Relaxed structures from a DFT study of CH2CH2I adsorbed on Ru(0001) precovered with 2.9 tmm per nm²

They can include metastable forms and reference structures, such as a clean host or a free molecule. Learned potentials proposed many of the starting structures, and made any amorphous part.

A slab (C14H22IRu64), relaxed in rev-vdW-DF2 with the first 32 atoms held:
101
Lattice="10.8425 0 0 -5.4212 9.3898 0 0 0 25" pbc="T T F"
Ru 0 1.565 6
Ru 2.711 1.565 6
Ru 5.421 1.565 6
Ru 8.132 1.565 6
Ru -1.355 3.912 6
Ru 1.355 3.912 6
Ru 4.066 3.912 6
Ru 6.777 3.912 6
Ru -2.711 6.26 6
Ru 0 6.26 6
Ru 2.711 6.26 6
Ru 5.421 6.26 6
Ru -4.066 8.607 6
Ru -1.355 8.607 6
Ru 1.355 8.607 6
Ru 4.066 8.607 6
Ru 1.355 0.783 8.138
Ru 4.066 0.783 8.138
Ru 6.777 0.783 8.138
Ru 9.487 0.783 8.138
Ru 0 3.13 8.138
Ru 2.711 3.13 8.138
Ru 5.421 3.13 8.138
Ru 8.132 3.13 8.138
Ru -1.355 5.477 8.138
Ru 1.355 5.477 8.138
Ru 4.066 5.477 8.138
Ru 6.777 5.477 8.138
Ru -2.711 7.825 8.138
Ru 0 7.825 8.138
Ru 2.711 7.825 8.138
Ru 5.421 7.825 8.138
Ru 0.005 1.565 10.232
Ru 2.709 1.566 10.263
Ru 5.433 1.571 10.259
Ru 8.128 1.573 10.252
Ru -1.353 3.915 10.278
Ru 1.368 3.897 10.255
Ru 4.078 3.91 10.29
Ru 6.783 3.912 10.267
Ru 5.432 6.248 10.26
Ru -2.712 6.253 10.277
Ru 0.007 6.271 10.273
Ru 2.725 6.251 10.27
Ru -4.063 8.604 10.272
Ru -1.337 8.593 10.263
Ru 1.357 8.6 10.265
Ru 4.08 8.598 10.253
Ru 6.854 0.75 12.323
Ru 4.07 0.771 12.283
Ru 9.502 0.786 12.271
Ru 0.002 3.092 12.303
Ru -1.348 5.511 12.333
Ru 1.354 5.496 12.318
Ru -2.707 7.82 12.291
Ru 2.691 7.807 12.285
Ru 1.384 0.802 12.414
Ru 2.73 3.131 12.363
Ru 5.451 3.075 12.383
Ru 8.174 3.147 12.368
Ru 4.061 5.48 12.371
Ru 6.77 5.509 12.381
Ru 5.376 7.844 12.355
Ru -0.01 7.854 12.391
C 2.55 0.381 14.269
C 0.408 1.644 14.296
H 3.63 0.517 14.441
C 7.496 0.736 14.384
C 1.839 1.627 14.433
C 7.156 2.146 14.457
H -0.019 2.634 14.508
C 5.768 2.563 14.491
C 2.594 2.863 14.504
C 8.235 3.084 14.535
C 4.05 5.63 14.527
C 6.561 5.906 14.51
C 5.22 6.471 14.497
C 5.059 7.897 14.499
C -0.401 8.046 14.531
H 8.563 0.56 14.589
H -0.195 0.852 14.74
I 0.009 5.181 14.669
H -1.459 7.799 14.715
H 5.115 1.749 14.819
H 4.065 8.234 14.816
H -3.226 8.868 14.774
H -0.266 9.098 14.819
H 3.577 2.732 14.946
H 8.028 4.069 14.94
H 3.144 6.124 14.891
H -3.509 6.601 14.868
H 6.88 0.052 14.967
H 9.141 2.652 14.958
H 2.069 3.693 14.972
H 4.181 4.639 14.954
H 6.613 4.96 15.049
H 5.86 8.445 14.998
H 5.58 3.474 15.068
H 1.497 7.309 15.39
C 0.406 7.207 15.459
H 0.073 7.177 16.51

A slab (C14H22IRu64), relaxed in rev-vdW-DF2 with the first 32 atoms held:
101
Lattice="10.8425 0 0 -5.4212 9.3898 0 0 0 25" pbc="T T F"
Ru 0 1.565 6
Ru 2.711 1.565 6
Ru 5.421 1.565 6
Ru 8.132 1.565 6
Ru -1.355 3.912 6
Ru 1.355 3.912 6
Ru 4.066 3.912 6
Ru 6.777 3.912 6
Ru -2.711 6.26 6
Ru 0 6.26 6
Ru 2.711 6.26 6
Ru 5.421 6.26 6
Ru -4.066 8.607 6
Ru -1.355 8.607 6
Ru 1.355 8.607 6
Ru 4.066 8.607 6
Ru 1.355 0.783 8.138
Ru 4.066 0.783 8.138
Ru 6.777 0.783 8.138
Ru 9.487 0.783 8.138
Ru 0 3.13 8.138
Ru 2.711 3.13 8.138
Ru 5.421 3.13 8.138
Ru 8.132 3.13 8.138
Ru -1.355 5.477 8.138
Ru 1.355 5.477 8.138
Ru 4.066 5.477 8.138
Ru 6.777 5.477 8.138
Ru -2.711 7.825 8.138
Ru 0 7.825 8.138
Ru 2.711 7.825 8.138
Ru 5.421 7.825 8.138
Ru -0.001 1.545 10.222
Ru 1.372 3.899 10.247
Ru -1.342 8.605 10.238
Ru 2.71 1.562 10.273
Ru 5.442 1.567 10.262
Ru 8.128 1.568 10.263
Ru -1.363 3.926 10.254
Ru 4.087 3.909 10.282
Ru 6.788 3.915 10.264
Ru -2.695 6.245 10.278
Ru 2.728 6.243 10.263
Ru 5.432 6.248 10.26
Ru 0.002 6.272 10.279
Ru -4.065 8.614 10.262
Ru 1.348 8.599 10.291
Ru 4.074 8.598 10.272
Ru -0.011 3.108 12.244
Ru 4.081 0.778 12.294
Ru 9.496 0.759 12.283
Ru 2.741 3.131 12.305
Ru 1.392 5.368 12.345
Ru -2.681 7.833 12.288
Ru 2.7 7.813 12.302
Ru 1.37 0.818 12.412
Ru 6.83 0.758 12.357
Ru 5.432 3.106 12.376
Ru 8.16 3.137 12.365
Ru -1.312 5.462 12.382
Ru 4.099 5.497 12.368
Ru 6.814 5.512 12.383
Ru 0.059 7.823 12.437
Ru 5.429 7.856 12.35
C 0.088 1.662 14.014
H -0.244 2.745 14.115
C 1.139 7.16 14.268
H 2.248 7.247 14.331
H 10.108 1.031 14.413
C 0.644 5.786 14.423
C 7.045 0.745 14.503
C 1.405 1.383 14.51
C 6.894 2.17 14.491
C 5.573 2.766 14.513
C 8.088 2.975 14.514
C 1.512 4.663 14.491
C -0.796 5.515 14.5
C 4.258 5.758 14.509
C 6.757 5.903 14.513
C 5.465 6.54 14.49
C 5.348 7.962 14.513
I -1.64 8.811 14.596
H 2.068 2.22 14.747
H 8.02 0.375 14.842
H 1.015 3.757 14.813
H -3.279 6.555 14.845
H 4.778 2.096 14.856
H 7.997 3.972 14.922
H 2.504 4.758 14.898
H 4.392 8.346 14.887
H -4.624 8.475 14.909
H 6.215 0.218 14.967
H 8.933 2.449 14.962
H 5.552 3.713 15.044
H -0.996 4.551 14.975
H 4.339 4.771 14.96
H -1.385 6.296 14.981
H 3.438 6.319 14.957
H 0.749 7.857 15.009
H 6.748 4.963 15.057
H 1.52 0.573 15.226

A slab (C14H22IRu64), relaxed in rev-vdW-DF2 with the first 32 atoms held:
101
Lattice="10.8425 0 0 -5.4212 9.3898 0 0 0 25" pbc="T T F"
Ru 0 1.565 6
Ru 2.711 1.565 6
Ru 5.421 1.565 6
Ru 8.132 1.565 6
Ru -1.355 3.912 6
Ru 1.355 3.912 6
Ru 4.066 3.912 6
Ru 6.777 3.912 6
Ru -2.711 6.26 6
Ru 0 6.26 6
Ru 2.711 6.26 6
Ru 5.421 6.26 6
Ru -4.066 8.607 6
Ru -1.355 8.607 6
Ru 1.355 8.607 6
Ru 4.066 8.607 6
Ru 1.355 0.783 8.138
Ru 4.066 0.783 8.138
Ru 6.777 0.783 8.138
Ru 9.487 0.783 8.138
Ru 0 3.13 8.138
Ru 2.711 3.13 8.138
Ru 5.421 3.13 8.138
Ru 8.132 3.13 8.138
Ru -1.355 5.477 8.138
Ru 1.355 5.477 8.138
Ru 4.066 5.477 8.138
Ru 6.777 5.477 8.138
Ru -2.711 7.825 8.138
Ru 0 7.825 8.138
Ru 2.711 7.825 8.138
Ru 5.421 7.825 8.138
Ru 2.713 6.252 10.243
Ru 4.074 8.619 10.247
Ru -0.003 1.57 10.281
Ru 2.724 1.57 10.252
Ru 5.416 1.569 10.254
Ru 8.139 1.573 10.272
Ru -1.355 3.908 10.256
Ru 1.357 3.903 10.283
Ru 4.073 3.908 10.266
Ru 6.779 3.9 10.279
Ru -2.697 6.254 10.262
Ru -0.004 6.261 10.257
Ru 5.414 6.267 10.264
Ru -4.069 8.6 10.265
Ru -1.344 8.599 10.283
Ru 1.364 8.59 10.275
Ru 1.344 0.806 12.292
Ru 4.021 0.755 12.346
Ru 6.765 0.786 12.288
Ru 9.492 0.763 12.324
Ru 1.372 5.495 12.313
Ru 4.073 5.493 12.306
Ru 6.747 5.461 12.289
Ru -2.735 7.814 12.319
Ru -0.002 3.127 12.365
Ru 5.429 3.102 12.369
Ru 8.123 3.136 12.376
Ru 2.713 3.156 12.365
Ru -1.348 5.502 12.359
Ru 2.771 7.818 12.416
Ru 5.504 7.841 12.36
Ru 0.051 7.866 12.361
C 2.403 6.413 14.232
C -4.212 7.781 14.266
H -3.074 7.81 14.312
H 1.543 5.725 14.425
C 0.747 8.319 14.392
C 3.637 0.806 14.464
C 3.969 2.212 14.478
C 5.316 2.721 14.507
C 2.873 3.137 14.514
C -0.166 3.234 14.523
C 8.19 3.28 14.535
C -1.399 3.976 14.503
C -1.347 5.423 14.511
C 2.123 7.82 14.452
C 3.244 8.722 14.476
H 6.582 5.614 14.607
H 2.585 0.632 14.734
H 3.32 6.008 14.679
H 0.726 9.381 14.682
H 8.443 0.369 14.751
H 6.076 2.009 14.843
H -4.513 8.707 14.784
H 0.655 3.817 14.936
H 7.366 3.864 14.941
H 3.113 4.113 14.945
H -0.419 5.827 14.927
H 4.188 8.358 14.878
H 4.295 0.127 15.003
H -0.228 2.224 14.953
H 8.237 2.28 14.979
H 1.985 2.689 14.95
H 5.407 3.688 15.017
H -2.215 5.913 14.955
C 6.174 6.568 14.989
H 0.007 7.769 14.993
H 5.095 6.482 15.119
I 6.838 6.526 17.174

A slab (C14H22IRu64), relaxed in rev-vdW-DF2 with the first 32 atoms held:
101
Lattice="10.8425 0 0 -5.4212 9.3898 0 0 0 25" pbc="T T F"
Ru 0 1.565 6
Ru 2.711 1.565 6
Ru 5.421 1.565 6
Ru 8.132 1.565 6
Ru -1.355 3.912 6
Ru 1.355 3.912 6
Ru 4.066 3.912 6
Ru 6.777 3.912 6
Ru -2.711 6.26 6
Ru 0 6.26 6
Ru 2.711 6.26 6
Ru 5.421 6.26 6
Ru -4.066 8.607 6
Ru -1.355 8.607 6
Ru 1.355 8.607 6
Ru 4.066 8.607 6
Ru 1.355 0.783 8.138
Ru 4.066 0.783 8.138
Ru 6.777 0.783 8.138
Ru 9.487 0.783 8.138
Ru 0 3.13 8.138
Ru 2.711 3.13 8.138
Ru 5.421 3.13 8.138
Ru 8.132 3.13 8.138
Ru -1.355 5.477 8.138
Ru 1.355 5.477 8.138
Ru 4.066 5.477 8.138
Ru 6.777 5.477 8.138
Ru -2.711 7.825 8.138
Ru 0 7.825 8.138
Ru 2.711 7.825 8.138
Ru 5.421 7.825 8.138
Ru 2.712 6.274 10.249
Ru -4.058 8.603 10.23
Ru -0.005 1.567 10.264
Ru 2.72 1.558 10.251
Ru 5.438 1.56 10.258
Ru 8.14 1.562 10.265
Ru -1.354 3.901 10.271
Ru 1.356 3.914 10.27
Ru 4.086 3.901 10.263
Ru 6.784 3.901 10.293
Ru -2.707 6.256 10.266
Ru 0.007 6.256 10.27
Ru 5.439 6.252 10.264
Ru -1.36 8.6 10.268
Ru 1.372 8.612 10.274
Ru 4.055 8.612 10.281
Ru 1.373 0.768 12.276
Ru 4.023 0.795 12.348
Ru 0.059 3.128 12.345
Ru 2.708 3.124 12.276
Ru -1.338 5.492 12.316
Ru 1.368 5.5 12.319
Ru 4.055 5.488 12.299
Ru 0.011 7.824 12.291
Ru 5.441 7.842 12.296
Ru 6.753 0.755 12.38
Ru 9.51 0.761 12.372
Ru 5.401 3.123 12.371
Ru 8.172 3.138 12.381
Ru 6.762 5.459 12.364
Ru -2.72 7.78 12.431
Ru 2.711 7.774 12.376
C 2.74 6.336 14.062
H 3.611 5.579 14.176
H 1.814 5.664 14.224
C -4.019 8.188 14.232
C -1.856 6.894 14.328
C -3.309 6.938 14.431
H 5.722 8.04 14.381
C 6.234 0.677 14.489
C 9.72 0.905 14.522
C 3.764 0.991 14.493
C 5.077 1.57 14.488
C -1.026 2.346 14.49
C 0.256 3.006 14.502
C 5.195 3.009 14.522
C 8.619 3.157 14.5
C 6.732 5.733 14.508
H -1.416 5.893 14.527
H -3.694 9.105 14.729
H 2.966 1.675 14.807
H 1.099 2.395 14.845
H -1.254 7.656 14.831
H 0.541 9.048 14.802
H -0.232 0.426 14.931
H 4.3 3.519 14.898
H 0.272 4.011 14.939
H -2.017 4.159 14.878
H 5.717 5.902 14.884
H 3.687 0.015 14.973
H 8.807 0.506 14.967
H 7.771 2.704 15.018
H 6.1 3.404 14.972
H 7.209 4.905 15.021
H 7.091 1.036 15.065
C 2.822 7.17 15.291
H 3.766 7.708 15.41
H 1.966 7.825 15.458
I 2.781 5.872 17.166
